Calculated properties

[PET-OMat-S (machine-learned potential)] Pt₂LiAg₃H₄ (C2): formation enthalpy = -0.1 eV per atom
[vdW-DF-cx] Sc₄AlInN₆ (Cmmm): computed energy gap = 0.4 eV
[PBE] GeSi₃ (P3m1), neutral V_Ge, 36-atom supercell at -1.5% (0001) epitaxial strain: average displacement of first-nearest-neighbor atoms away from the defect site = -0.353 angstrom, max. displacement of host atoms = 0.432 angstrom
[PBE+D3(BJ)] BeCl₂ (P-3m1), free-standing 2D crystal, 1L: energy of cleavage = 0.2 J m⁻²
[PBE] W2B (I4/mcm), Mo substituting for W, under -2% of biaxial strain in the (001) plane, 1 in 16: near-Fermi-level density of states (DOS, window half-width ≈ 0.4 eV) = 0.552 states/eV per atom
[PBE] MgYTl (P-62m), (10-10) surface, slab thickness = 19.6 Å: average nearest-neighbor distance ⟨dNN⟩ = 3.030 angstrom, film thickness measured between the outermost atomic centers = 18.32 angstrom, shortest interatomic contact = 2.923 angstrom
[rev-vdW-DF2] TiPtSe₂Te₂ (P-3m1), Al_Pt, 1 out of 4: ΔE_sub = 0.0 eV
[LDA] InGaS₃ (C2/m), (001) surface, slab thickness = 7.0 Å (remark: doubtful: it includes the strain energy of another functional's geometry): specific surface energy = 0.6 J m⁻²
[RPBE] RhIr₃O₈ (Cmmm), neutral Rh_Ir (site 1 of 2), 24-site supercell: near-Fermi-level density of states (DOS, window half-width ≈ 0.4 eV) = 0.477 states/eV per atom
[PBEsol] zinc blende GaAs (F-43m), Cd_Ga, 1 out of 16: computed energy gap between occupied and unoccupied states = 0.000 eV
[TPSS] NaSbO₂ (C2/c), (001) surface, slab thickness = 6.6 Å: computed direct band gap = 1.906 eV
[PET-OMat-S (machine-learned potential)] fluorite-type CoSi₂ (Fm-3m), Sb_Si, 1 out of 16: ΔE_sub = 1.5 eV